Simulation summary

HSE06 at r²SCAN's lattice predicts that Ca on Hf's site next to N on O's site in monoclinic HfO2 (P21/c) (charge 0, at a 3-fold site of O, C1 symmetry) has a length of the defect's N-O bond of 1.361 Å.
ωB97M-V//ωB97X-D3(BJ) gives the gas-phase ion-pair formation e⁻ + GeH2(iPr) → GeH(iPr)⁺ + H⁻ + e⁻ (remark: not checked against measurements) a thermochemical reaction threshold ΔE(0 K) of 9.50 eV.